Task: estimate the MS0 result for a P_Al center (site 1 of 2) in CaAl₂O₄ [No. 11] (1 of 8 replaced).
Answer: computed widest gap near the Fermi level 3.581 eV and computed gap between filled and empty levels 3.581 eV